First-principles data

compound, symmetry, theory, bulk modulus [GPa]
palladium(II) bromide (PdBr2), Pa-3, PET-OMat-S (machine-learned potential), 59